First-principles data

According to WC, cubic Al₄AsP₃ (P-43m) has an electron effective mass m* of 0.30 m0.
At the r²SCAN level, AgCuAl2 (P2/m) (under +2.4% of biaxial strain in the (001) plane (on the ordered crystal's own axes)) shows a near-Fermi-level density of states (DOS, window half-width ≈ 0.4 eV) of 0.298 states/eV per atom.